Sc2Ni2Sn [P4/mbm] was studied in r2SCAN, for the best-conducting or the mean polarisation (remark: above a zero of ε1 at 2.21 eV that is too damped to count), where its energy of the lowest plasmon for the best-conducting or the mean polarisation equals 14.72 eV.